{"compound": "Cu3Ga4IrSr2", "space_group": "P-4m2", "method": "DFT-r2SCAN", "average Bader volume of Sr [Å^3]": 18.1, "average Bader volume of Ir [Å^3]": 24.8, "average Bader volume of Cu [Å^3]": 17.7, "average Bader volume of Ga [Å^3]": 18.4}
{"compound": "O6SrV2", "space_group": "C2/m", "method": "DFT-r2SCAN", "average Bader volume of Sr [Å^3]": 17.1, "average Bader volume of V [Å^3]": 7.2, "average Bader volume of O [Å^3]": 17.4}
{"compound": "Ge2Sr2Zn", "space_group": "C2/m", "method": "DFT-r2SCAN", "average Bader volume of Sr [Å^3]": 20.5, "average Bader volume of Zn [Å^3]": 20.3, "average Bader volume of Ge [Å^3]": 32.4}
{"compound": "NaSr2AlP3", "space_group": "C2/m", "method": "DFT-r2SCAN", "average Bader volume of Na [Å^3]": 10.0, "average Bader volume of Sr [Å^3]": 19.7, "average Bader volume of Al [Å^3]": 6.4, "average Bader volume of P [Å^3]": 37.4}
{"compound": "Rb2BaPaSe4", "space_group": "P2/m", "method": "r2SCAN+rVV10", "average Bader volume of Rb [Å^3]": 29.9, "average Bader volume of Ba [Å^3]": 27.7, "average Bader volume of Pa [Å^3]": 22.5, "average Bader volume of Se [Å^3]": 41.7}
{"compound": "OsTe2", "space_group": "Pnnm", "method": "DFT-r2SCAN", "average Bader volume of Os [Å^3]": 19.9, "average Bader volume of Te [Å^3]": 24.9}
{"compound": "cubic F6MnZr", "method": "r2SCAN+U", "average Bader volume of Mn [Å^3]": 10.0, "average Bader volume of Zr [Å^3]": 9.9, "average Bader volume of F [Å^3]": 17.0}
{"compound": "Cl7Fe2Fr2", "space_group": "Cm", "method": "r2SCAN+U+rVV10", "average Bader volume of Fr [Å^3]": 42.2, "average Bader volume of Fe [Å^3]": 13.7, "average Bader volume of Cl [Å^3]": 35.1}
{"compound": "BaNiRhSn2", "space_group": "I-4m2", "method": "DFT-r2SCAN", "average Bader volume of Ba [Å^3]": 27.0, "average Bader volume of Ni [Å^3]": 17.7, "average Bader volume of Rh [Å^3]": 23.1, "average Bader volume of Sn [Å^3]": 26.2}
{"compound": "Hg2PdNpO6", "space_group": "C2/m", "method": "r2SCAN+U", "average Bader volume of Hg [Å^3]": 18.4, "average Bader volume of Pd [Å^3]": 15.6, "average Bader volume of Np [Å^3]": 14.0, "average Bader volume of O [Å^3]": 12.1}
{"compound": "Ca4CuZn3", "space_group": "Pmm2", "method": "DFT-r2SCAN", "average Bader volume of Ca [Å^3]": 16.9, "average Bader volume of Cu [Å^3]": 33.0, "average Bader volume of Zn [Å^3]": 34.7}
{"compound": "AuLaO2", "space_group": "R-3m", "method": "DFT-r2SCAN", "average Bader volume of La [Å^3]": 19.5, "average Bader volume of Au [Å^3]": 30.1, "average Bader volume of O [Å^3]": 14.0}
{"compound": "AgLaMgSn2", "space_group": "I-4m2", "method": "DFT-r2SCAN", "average Bader volume of La [Å^3]": 25.9, "average Bader volume of Mg [Å^3]": 7.1, "average Bader volume of Ag [Å^3]": 25.6, "average Bader volume of Sn [Å^3]": 34.6}
{"compound": "As3Ba3Ga", "space_group": "Pnma", "method": "r2SCAN+rVV10", "average Bader volume of Ba [Å^3]": 29.1, "average Bader volume of Ga [Å^3]": 18.8, "average Bader volume of As [Å^3]": 39.0}
{"compound": "Rb3SnBiSb2", "space_group": "Cm", "method": "r2SCAN+rVV10", "average Bader volume of Rb [Å^3]": 32.6, "average Bader volume of Sn [Å^3]": 39.6, "average Bader volume of Bi [Å^3]": 56.2, "average Bader volume of Sb [Å^3]": 47.5}
{"compound": "Ca3S4Sb2Te2", "space_group": "R-3m", "method": "r2SCAN+rVV10", "average Bader volume of Ca [Å^3]": 13.4, "average Bader volume of Sb [Å^3]": 23.3, "average Bader volume of Te [Å^3]": 38.5, "average Bader volume of S [Å^3]": 31.2}
{"compound": "Au4Ba3In2Zn2", "space_group": "P-3m1", "method": "DFT-r2SCAN", "average Bader volume of Ba [Å^3]": 28.0, "average Bader volume of Au [Å^3]": 33.7, "average Bader volume of Zn [Å^3]": 22.3, "average Bader volume of In [Å^3]": 25.3}
{"compound": "CsO2Pt", "space_group": "Cmcm", "method": "r2SCAN+rVV10", "average Bader volume of Cs [Å^3]": 36.5, "average Bader volume of Pt [Å^3]": 24.0, "average Bader volume of O [Å^3]": 15.0}
{"compound": "Mn3O14RuSr6", "space_group": "Amm2", "method": "r2SCAN+U", "average Bader volume of Sr [Å^3]": 15.8, "average Bader volume of Mn [Å^3]": 6.8, "average Bader volume of Ru [Å^3]": 9.4, "average Bader volume of O [Å^3]": 12.6}
{"compound": "Au2Sb", "space_group": "Cmcm", "method": "DFT-r2SCAN", "average Bader volume of Au [Å^3]": 22.3, "average Bader volume of Sb [Å^3]": 21.4}
{"compound": "CuF6MgNa2", "space_group": "P21/c", "method": "r2SCAN+U", "average Bader volume of Na [Å^3]": 8.1, "average Bader volume of Cu [Å^3]": 8.6, "average Bader volume of Mg [Å^3]": 4.4, "average Bader volume of F [Å^3]": 14.0}
{"compound": "MgRu2Sn2", "space_group": "P4/mbm", "method": "DFT-r2SCAN", "average Bader volume of Mg [Å^3]": 6.9, "average Bader volume of Ru [Å^3]": 21.4, "average Bader volume of Sn [Å^3]": 19.7}
{"compound": "Hf2MoRu", "space_group": "P4/mmm", "method": "DFT-r2SCAN", "average Bader volume of Hf [Å^3]": 13.8, "average Bader volume of Mo [Å^3]": 21.0, "average Bader volume of Ru [Å^3]": 21.3}
{"compound": "Au2BaSbSe4", "space_group": "I222", "method": "r2SCAN+rVV10", "average Bader volume of Ba [Å^3]": 28.9, "average Bader volume of Au [Å^3]": 27.2, "average Bader volume of Sb [Å^3]": 23.8, "average Bader volume of Se [Å^3]": 31.2}